Calculated properties

Crystal  System  Theory  Remark  Result
gaseous BMe(OMe)  name: methoxo(methyl)boron  G0W0@ωB97X-D3(BJ)//ωB97X-D3(BJ)  not checked against measurements  EB of occupied level 13 (numbered from the HOMO, degenerate levels grouped) 32.1 eV
gaseous SnMe(OMe)2  name: dimethoxo(methyl)tin  G0W0@ωB97X-D3(BJ)//ωB97X-D3(BJ)  not checked against measurements  EB of occupied level 13 (numbered from the HOMO, degenerate levels grouped) 15.4 eV; EB of occupied level 14 (numbered from the HOMO, degenerate levels grouped) 16.6 eV; EB of occupied level 15 (numbered from the HOMO, degenerate levels grouped) 21.7 eV; EB of occupied level 16 (numbered from the HOMO, degenerate levels grouped) 22.6 eV; EB of occupied level 17 (numbered from the HOMO, degenerate levels grouped) 29.8 eV; EB of occupied level 18 (numbered from the HOMO, degenerate levels grouped) 30.1 eV